Compound  Symmetry  Case  Functional  Remark  Result  experiment
SrAuP  P-6m2  (11-20) surface, 8.5 Å film  PBEsol  -  VBM depth below vacuum 3.44 eV  -
Hf2Rh6C  Fm-3m  (111) surface, 18.3 Å film  HSE06  -  calculated bandgap 0.00 eV  -
monoclinic CdZnS₂  Cm  Ga_Cd (site 1 of 2), 1 in 8  HSE06  -  calculated maximum gap around the Fermi energy 2.346 eV; calculated ε(lowest unoccupied) − ε(highest occupied) 0.000 eV  -
tetragonal AuCu₂SiS₄  I-42m  V_Au⁰, 32-atom cell, from the pure elements  r2SCAN  -  defect formation enthalpy ΔHf 0.21 eV  -
trigonal BeCdSSe  P3m1  -  mBJ  -  calculated maximum gap around the Fermi energy 2.090 eV; calculated ε(lowest unoccupied) − ε(highest occupied) 2.090 eV  -
MgIrZn2  I4/mmm  Rh substituting for Ir, 1 in 9  PBEsol  -  energy of substitution -0.33 eV  -
tetragonal SrAg₃Ga(100) slab  I4mm  9.4 Å film  LDA  doubtful: it includes the strain energy of another functional's geometry  surface energy 0.90 J/m^2  -
Sn3GeSi10  Cm  -  r2SCAN+SOC  -  mean density of states in a window of roughly ±0.4 eV centred on EF 0.083 states/eV per atom  -
monoclinic Ga₂AlAs₃(100) slab  C2  12.0 Å film  PBEsol+D3  -  CBM depth below vacuum 4.02 eV  -
tetragonal MgZrRh(100) slab  P4/nmm  6.5 Å film  LDA  doubtful: it includes the strain energy of another functional's geometry  surface energy 1.99 J/m^2  -
tetragonal Mg₂TiRh₄In  P4/mmm  Sn_In, 1 in 4  r2SCAN+D3(BJ)  -  mean density of states in a window of roughly ±0.4 eV centred on EF 0.239 states/eV per atom  -
BaCrO4  I41/amd  (110) surface, 5.6 Å film  HSE06  -  calculated bandgap 4.38 eV  bulk BaCrO4 (Pnma): band gap 2.63 eV
orthorhombic Na₂ZnGe₂Se₆  Fmmm  As_Se (2-fold site), 1 in 24  PBEsol+D3  -  total magnetization of the cell 1 μ_B; maximum site-projected spin moment 0.276 μ_B  -
trigonal Hf₃PtCu₂Zn₃  P31m  -  PBEsol  -  mean density of states in a window of roughly ±0.4 eV centred on EF 0.702 states/eV per atom  -
tetragonal MgGa₂GeN₄(100) slab  I-42m  11.4 Å film  r2SCAN+SOC  -  CBM depth below vacuum 5.72 eV  -
Ag4Al3  I4mm  Sn substituting for Al (site 3 of 3), 1 in 15  PBEsol  -  energy of substitution 0.55 eV  -
triclinic W₂Mo₁₃  P-1  V_W⁰, 30-atom cell  r2SCAN  -  mean density of states in a window of roughly ±0.4 eV centred on EF 0.607 states/eV per atom  -
ε-tantalum(III) nitride  P-62m  -  PBEsol  -  mean density of states in a window of roughly ±0.4 eV centred on EF 0.116 states/eV per atom  -
orthorhombic FeIr₃Zn₂(010) slab  Cmmm  19.0 Å film  PET-OMat-S (machine-learned potential)  -  surface energy 2.07 J/m^2  -
Li2InAlSe4  I-42m  Ti substituting for In, 1 in 4  r2SCAN  -  total magnetization of the cell 1 μ_B; maximum site-projected spin moment 0.882 μ_B  -
triclinic MoSCl₃  P-1  O_Cl (site 2 of 3), 1 in 24  r2SCAN+D3(BJ)  -  energy of substitution -0.45 eV  -
hexagonal PtZn₂Al  P6₃/mmc  Al_Zn⁰, 32-atom cell  PBEsol  -  mean density of states in a window of roughly ±0.4 eV centred on EF 0.208 states/eV per atom  -
orthorhombic BaCa₂Au₂  Cmc2₁  -  HSE03+SOC  doubtful  mean density of states in a window of roughly ±0.2 eV centred on EF 0.603 states/eV per atom  -
tetragonal Co₂NiAg  I4/mmm  Ir_Co, 1 in 18  PBEsol  -  cell length a 3.584 angstrom; unit-cell parameter c 7.548 angstrom; avg. dopant–NN distance (12 neighbors) 2.609 angstrom; per-atom volume change ΔV/V0 1.022 %  -
hexagonal ScPd₂Zn₃  P6/mmm  Pt_Pd, 25% Pt  r2SCAN  -  cell length a 5.083 angstrom; unit-cell parameter c 4.295 angstrom; avg. dopant–NN distance (12 neighbors) 2.769 angstrom; per-atom volume change ΔV/V0 0.112 %  -
In2GaAs3  P21  neutral As interstitial, 24-atom cell, from the pure elements  r2SCAN  -  defect formation enthalpy ΔHf 2.48 eV  -
rhombohedral InBiO₂  R-3m  Cd_In, 1 in 7  PBEsol  doubtful  energy of substitution 1.05 eV  -
hexagonal WMoSe₃Te  P-6m2  As_Se (site 2 of 3), 1 in 18  HSE06  doubtful  total magnetization of the cell 0.498 μ_B; maximum site-projected spin moment 0.120 μ_B  -
monoclinic SrWO₄ (strontium tungsten oxide)  C2/c  Ag_W, 1 in 4  PBEsol  -  total magnetization of the cell 3 μ_B; maximum site-projected spin moment 0.763 μ_B  -
Hf3Zr5N8  R-3m  Bi substituting for Zr (site 3 of 3), 1 in 10  SOGGA  doubtful: it includes the strain energy of another functional's geometry  energy of substitution 7.33 eV  -
LiCd2GaSe4  I-4  Pb substituting for Li, 1 in 4  r2SCAN  -  energy of substitution 3.42 eV  -
LaYCu2O4  P-3m1  -  PBEsol  -  cell volume per atom 16.4 A^3/atom  -